rev-vdW-DF2 with HSE06 band edges predicts that nitrogen in an interstitial position in AlInP2 [P-4m2, tetragonal] (chemical potentials referenced to the elemental phases) (remark: a lower state may be missing; not checked against measurements) has a formation energy with Fermi level in mid gap of 1.53 eV and a most stable charge with Fermi level in mid gap of -1 e.
hybrid DFT (HSE06) gives gold in an interstitial position in ZnMgSe2 [P-4m2, tetragonal] (chemically ordered alloy, elemental reservoirs (Δμi = 0 for all species)) (remark: a lower state may be missing; not checked against measurements) a formation energy with Fermi level in mid gap of 1.71 eV, a most stable charge with Fermi level in mid gap of 1 e, a formation energy with Fermi level at valence band top (charge +1) of 0.24 eV and a formation energy with Fermi level at valence band top (charge -1) of 5.22 eV.
r2SCAN+rVV10 with HSE06 band edges predicts that an iron-on-magnesium substitution in CdMg3Te4 [P-43m, cubic] (chemically ordered alloy, elemental reservoirs (Δμi = 0 for all species)) (remark: not checked against measurements) has a formation energy with Fermi level in mid gap of 2.39 eV and a most stable charge with Fermi level in mid gap of 0.00 e.
rev-vdW-DF2 with HSE06 band edges predicts that a platinum-on-aluminum substitution in Al3GaP4 [P-43m, cubic] (chemically ordered alloy, elemental reservoirs (Δμi = 0 for all species)) (remark: not checked against measurements) has a formation energy with Fermi level in mid gap of 2.44 eV and a most stable charge with Fermi level in mid gap of 0.00 e.
rev-vdW-DF2 with HSE06 band edges predicts that a selenium-on-arsenic substitution in Al2SbAs [P-4m2, tetragonal] (chemically ordered alloy, elemental reservoirs (Δμi = 0 for all species)) (remark: not checked against measurements) has a formation energy with Fermi level in mid gap of -0.27 eV and a most stable charge with Fermi level in mid gap of 1 e.
rev-vdW-DF2 with HSE06 band edges gives Ge on As's site in InAl3As4 [P-43m] (an ordered alloy, with the pure elements as reservoirs) (remark: not checked against measurements) a formation energy with Fermi level in mid gap of 1.27 eV and a most stable charge with Fermi level in mid gap of -1 e.
rev-vdW-DF2 with HSE06 band edges gives Ba on Y's site in YAG (Y3Al5O12) [Ia-3d] (with the pure elements as reservoirs) (remark: not checked against measurements) a formation energy with Fermi level in mid gap of 4.43 eV and a most stable charge with Fermi level in mid gap of -1 e.
r2SCAN+rVV10 with HSE06 band edges gives a silver-on-bismuth substitution in BiSbTe3 [P2/m, monoclinic] (chemically ordered alloy, elemental reservoirs (Δμi = 0 for all species)) (remark: an unsure finite-size correction; not checked against measurements) a formation energy with Fermi level in mid gap of 0.56 eV and a most stable charge with Fermi level in mid gap of -2 e.
hybrid DFT (HSE06) gives a copper-on-germanium substitution in Ge4Se3S [P-1, triclinic] (ordered alloy phase, 2i site with 1 S and 2 Se in the first coordination shell, ⟨d⟩ = 2.53 Å, atoms exchanged with pure-element reservoirs) (remark: not checked against measurements) a formation energy with Fermi level in mid gap of -0.15 eV.
hybrid DFT (HSE06) gives a palladium-on-gallium substitution in Al7GaN8 [Cm, monoclinic] (chemically ordered alloy, elemental reservoirs (Δμi = 0 for all species)) (remark: a hybrid suits this metal reservoir poorly; not checked against measurements) a formation energy with Fermi level in mid gap of 5.26 eV, a most stable charge with Fermi level in mid gap of -1 e, a formation energy with Fermi level at valence band top (charge +2) of 4.18 eV, a formation energy with Fermi level at valence band top (charge +1) of 4.34 eV, a formation energy with Fermi level at valence band top (charge 0) of 5.40 eV and a formation energy with Fermi level at valence band top (charge -1) of 7.87 eV.
r2SCAN with HSE06 band edges predicts that a silver-on-scandium substitution in C-type scandium(III) oxide (Wyckoff site 8a, coordination number 6 with O ligands, mean distance 2.12 Å, each chemical potential equal to the energy per atom of the pure element) (remark: not checked against measurements) has a formation energy with Fermi level in mid gap of 9.48 eV and a most stable charge with Fermi level in mid gap of -2 e.
hybrid DFT (HSE06) gives a rhodium-on-tungsten substitution in WO3 (tungstic oxide) [P21/c, monoclinic] (chemical potentials referenced to the elemental phases) (remark: a hybrid suits this metal reservoir poorly; not checked against measurements) a formation energy with Fermi level in mid gap of 8.32 eV, a most stable charge with Fermi level in mid gap of -1 e, a formation energy with Fermi level at valence band top (charge +3) of 6.43 eV, a formation energy with Fermi level at valence band top (charge +1) of 7.93 eV, a formation energy with Fermi level at valence band top (charge 0) of 8.74 eV and a formation energy with Fermi level at valence band top (charge -1) of 9.91 eV.
r2SCAN+rVV10 with HSE06 band edges predicts that a sodium-on-germanium substitution in Ge4SeS3 [P-1, triclinic] (ordered alloy, Wyckoff site 2i with 3 S neighbors at an average distance of 2.44 Å, chemical potentials of the pure elements) (remark: not checked against measurements) has a formation energy with Fermi level in mid gap of -1.95 eV and a most stable charge with Fermi level in mid gap of -1 e.
hybrid DFT (HSE06) predicts that Cr on Zn's site in MgZn3Se4 [P-43m] (an ordered alloy, with the pure elements as reservoirs) (remark: a hybrid suits this metal reservoir poorly; not checked against measurements) has a formation energy with Fermi level in mid gap of 0.65 eV, a most stable charge with Fermi level in mid gap of 0.00 e, a formation energy with Fermi level at valence band top (charge +1) of 0.06 eV, a formation energy with Fermi level at valence band top (charge 0) of 0.65 eV and a formation energy with Fermi level at valence band top (charge -1) of 2.98 eV.
rev-vdW-DF2 with HSE06 band edges predicts that F on As's site in Al8SbAs7 [F-43m] (an ordered alloy, on the 24g site with 4 Al neighbours at a mean 2.47 Å, with the pure elements as reservoirs) (remark: not checked against measurements) has a formation energy with Fermi level in mid gap of -1.92 eV and a most stable charge with Fermi level in mid gap of 0.00 e.
r2SCAN+rVV10 with HSE06 band edges gives a bismuth-on-cadmium substitution in greenockite (cadmium(II) sulfide) (chemical potentials referenced to the elemental phases) (remark: not checked against measurements) a formation energy with Fermi level in mid gap of 1.30 eV and a most stable charge with Fermi level in mid gap of 1 e.
rev-vdW-DF2 with HSE06 band edges gives silver in an interstitial position in HfZrO4 (hafnium zirconate) [P-1, triclinic] (chemically ordered alloy, elemental reservoirs (Δμi = 0 for all species)) (remark: a lower state may be missing; not checked against measurements) a formation energy with Fermi level in mid gap of 4.05 eV and a most stable charge with Fermi level in mid gap of 1 e.
rev-vdW-DF2 with HSE06 band edges gives Se on Te's site in Bi3SbTe6 [R-3m] (an ordered alloy, on the 3a site with 6 Bi neighbours at a mean 3.26 Å, with the pure elements as reservoirs) (remark: not checked against measurements) a formation energy with Fermi level in mid gap of -0.26 eV and a most stable charge with Fermi level in mid gap of 0.00 e.
rev-vdW-DF2 with HSE06 band edges gives interstitial H in GaAlSb2 [P-4m2] (an ordered alloy, with the pure elements as reservoirs) (remark: a lower state may be missing; not checked against measurements) a formation energy with Fermi level in mid gap of 1.04 eV and a most stable charge with Fermi level in mid gap of -1 e.
r2SCAN with HSE06 band edges predicts that interstitial Mo in Al7BN8 [Cm] (an ordered alloy, with the pure elements as reservoirs) (remark: a lower state may be missing; not checked against measurements) has a formation energy with Fermi level in mid gap of 4.40 eV and a most stable charge with Fermi level in mid gap of 0.00 e.
rev-vdW-DF2 with HSE06 band edges predicts that iron in an interstitial position in rhombohedral lanthanum aluminum oxide (chemical potentials referenced to the elemental phases) (remark: a lower state may be missing; not checked against measurements) has a formation energy with Fermi level in mid gap of 4.98 eV and a most stable charge with Fermi level in mid gap of 1 e.
rev-vdW-DF2 with HSE06 band edges gives a gold-on-lead substitution in rocksalt lead sulphide (chemical potentials referenced to the elemental phases) (remark: not checked against measurements) a formation energy with Fermi level in mid gap of 1.64 eV and a most stable charge with Fermi level in mid gap of -1 e.
rev-vdW-DF2 with HSE06 band edges gives a cadmium-on-aluminum substitution in Al4Sb3As [P-43m, cubic] (chemically ordered alloy, elemental reservoirs (Δμi = 0 for all species)) (remark: not checked against measurements) a formation energy with Fermi level in mid gap of 0.84 eV and a most stable charge with Fermi level in mid gap of -1 e.
r2SCAN+rVV10 with HSE06 band edges gives gold in an interstitial position in 2H-molybdenum(IV) telluride (chemical potentials referenced to the elemental phases) (remark: a lower state may be missing; not checked against measurements) a formation energy with Fermi level in mid gap of 1.67 eV and a most stable charge with Fermi level in mid gap of 1 e.